Computed values

* hexagonal TaNbC₂ in P6̄m2, (112̄0) surface plane, 9.1 Å thick layer: PBEsol surface formation energy 2.76 J/m²
* hexagonal close-packed rhenium, (101̄1) surface plane, 10.5 Å thick layer: LDA (remark: doubtful: it includes the strain energy of another functional's geometry) surface formation energy 3.84 J/m²
* KYS2 in R-3m, (11-20) surface, 10.1 Å film: r2SCAN surface formation energy 0.79 J/m²
* rhombohedral HfTaC₂ in R3̄m, (112̄0) surface plane, 8.0 Å thick layer: PBEsol surface formation energy 3.73 J/m²
* fluorite-type cobalt disilicide, (111) surface plane, 9.2 Å thick layer: LDA surface formation energy 1.85 J/m²
* tetragonal tetrapalladium sulfide in P4̄2₁c, (100) surface plane, 7.7 Å thick layer: PBEsol surface formation energy 1.57 J/m²
* trigonal In₂AsSb in P3m1, (112̄0) surface plane, 6.8 Å thick layer: PBE surface formation energy 0.34 J/m²
* wurtzite indium nitride in P6₃mc, (112̄0) surface plane, 5.3 Å thick layer: PBE surface formation energy 1.29 J/m²
* RbInS2 in I-42d, (110) surface, 5.2 Å film: PBEsol surface formation energy 0.17 J/m²
* TiW2 in P-3m1, (11-20) surface, 6.7 Å film: PBE (remark: doubtful: it includes the strain energy of another functional's geometry) surface formation energy 2.76 J/m²
* monoclinic RuNi₇Si₄ in C2/m, (100) surface plane, 15.2 Å thick layer: PBEsol surface formation energy 2.20 J/m²
* tetragonal Hf₂MnCo in P4/mmm, (110) surface plane, 6.6 Å thick layer: PBEsol (remark: doubtful) surface formation energy 2.53 J/m²
* trigonal GaAlAs₂ in P3m1, (112̄0) surface plane, 16.0 Å thick layer: PBEsol surface formation energy 0.68 J/m²
* Ti2Mo2CN in I-4m2, (100) surface, 8.4 Å film: PBEsol surface formation energy 2.18 J/m²
* trigonal MgZnO₂ in P3m1, (112̄0) surface plane, 4.9 Å thick layer: PBEsol+D3(BJ) surface formation energy 1.78 J/m²
* orthorhombic RuNbO₄ in Cmmm, (010) surface plane, 9.9 Å thick layer: SevenNet-l3i5 (machine-learned potential) surface formation energy 0.81 J/m²
* orthorhombic MgZn₃S₄ in Pmn2₁, (100) surface plane, 3.8 Å thick layer: SevenNet-0 (machine-learned potential) surface formation energy 0.36 J/m²
* Pt2Si in I4/mmm, (100) surface, 6.0 Å film: PBE surface formation energy 1.47 J/m²
* clinoenstatite-type magnesium metagermanate, (001) surface plane, 5.1 Å thick layer: vdW-DF2 (remark: doubtful: it includes the strain energy of another functional's geometry) surface formation energy 1.41 J/m²
* MoSi2-type Au2Al in I4/mmm, (001) surface, 13.1 Å film: PBE (remark: doubtful: it includes the strain energy of another functional's geometry) surface formation energy 1.06 J/m²
* rhombohedral Ti₂CN in R3̄m, (112̄0) surface plane, 6.0 Å thick layer: LDA (remark: doubtful: it includes the strain energy of another functional's geometry) surface formation energy 3.81 J/m²
* rhombohedral BeGeAs₂ in R3m, (112̄0) surface plane, 7.6 Å thick layer: rev-vdW-DF2 (remark: doubtful: it includes the strain energy of another functional's geometry) surface formation energy 0.89 J/m²
* trigonal InAlSb₂ in P3m1, (112̄0) surface plane, 6.8 Å thick layer: LDA (remark: doubtful: it includes the strain energy of another functional's geometry) surface formation energy 0.55 J/m²
* trigonal Cd₂SeTe in P3m1, (112̄0) surface plane, 4.5 Å thick layer: PBE surface formation energy 0.16 J/m²
* Pb7S6Se in C2/m, (100) surface, 8.6 Å film: PET-OMAD-S (machine-learned potential) surface formation energy 0.47 J/m²
* rhombohedral GaAlSb₂ in R3m, (112̄0) surface plane, 11.0 Å thick layer: rSCAN (remark: doubtful: it includes the strain energy of another functional's geometry) surface formation energy 0.60 J/m²
* Ga3As2P in I-4m2, (100) surface, 4.0 Å film: PET-OMAD-S (machine-learned potential) surface formation energy 0.60 J/m²
* SrB6 in Pm-3m, (110) surface, 14.8 Å film: SCAN (remark: doubtful: it includes the strain energy of another functional's geometry) surface formation energy 3.09 J/m²
* hcp cobalt in P6₃/mmc, (0001) surface plane, 5.9 Å thick layer: SevenNet-l3i5 (machine-learned potential) surface formation energy 2.08 J/m² [lab value: Co (β (HCP), P63/mmc): mean surface energy 2.1 J/m²]
* 2H-copper scandium oxide, (112̄0) surface plane, 8.0 Å thick layer: PBEsol surface formation energy 1.12 J/m²
* WC-type niobium nitride in P6̄m2, (112̄0) surface plane, 8.8 Å thick layer: PBEsol surface formation energy 3.22 J/m²
* trigonal InGa₂As₃ in P3m1, (112̄0) surface plane, 6.3 Å thick layer: MACE-MPA-0 (machine-learned potential) surface formation energy 0.50 J/m²